Calculated properties

Compound, Space group, System, Theory, Remark, Result
zirconium niobium selenide ZrNb3Se8, "R-3m, no. 166", +2.4% biaxial strain in the (0001) plane, LDA, -, D(E) averaged from about 0.4 eV below to about 0.4 eV above E_F 0.588 states/eV per atom
yttrium tantalum oxide YTa3O9, "Pnma, no. 62", on the lattice of LaTa3O9, LDA, -, calculated electronic band gap 2.63 eV
calcium manganese chloride CaMnCl5, "C2/c, no. 15", -, HISS, -, total magnetic moment per atom 0.57 μ_B/atom
NbS2, R-3m, -, GFN1-xTB (tight binding), -, D(E) averaged from about 0.2 eV below to about 0.2 eV above E_F 1.086 states/eV per atom; average electron speed at the Fermi level 1.944 10⁵ m/s
As3PSi4Ti2V2, "I4mm, no. 107", -, r2SCAN, -, volume per atom 14.7 Å3/atom
gallium vanadium oxide Ga3VO7, "R3m, no. 160", -, HSE06, -, calculated lowest direct bandgap 5.132 eV; harmonic average of the effective mass of holes over crystal directions 1.885 m0
PbS2Se2W, "P-3m1, no. 164", -, r2SCAN+rVV10, -, formation energy from the elements -0.16 eV per atom
cobalt iridium germanide Co3IrGe4, "C2/m, no. 12", -, WC, -, D(E) averaged from about 0.2 eV below to about 0.2 eV above E_F 0.551 states/eV per atom
intermetallic MoRh3Al2, "P4/mmm, no. 123", -, PBEsol, without LO-TO splitting, highest-frequency Γ mode without LO–TO splitting 387 1/cm
barium lead scandium oxide BaPb2Sc4O9, "R-3m, no. 166", -, WC, -, effective mass of electrons 0.35 m0
PbZn3Se3Te, Pmm2, on the lattice of PbCd3Se3Te, AM05, -, calculated electronic band gap 1.24 eV
Hg3S5Se3Zn5, "P3m1, no. 156", -, HSE06, -, calculated lowest direct bandgap 0.714 eV
ScAl6BN8, P3m1, -, SCAN, -, calculated lowest direct bandgap 3.411 eV
MnFeCo6, Cmmm, -, PBEsol, doubtful, D(E) averaged from about 0.4 eV below to about 0.4 eV above E_F 1.435 states/eV per atom; spin polarisation in the vicinity of the Fermi level -21.98 %; largest local spin magnetic moment μ_spin 1.873 μ_B
intermetallic NiAg2Cu4, "R3m, no. 160", -, LDA, -, D(E) averaged from about 0.2 eV below to about 0.2 eV above E_F 0.445 states/eV per atom
C12H16Cl4N2O6Pt, "P-1, no. 2", -, LDA, -, effective mass of electrons 1.67 m0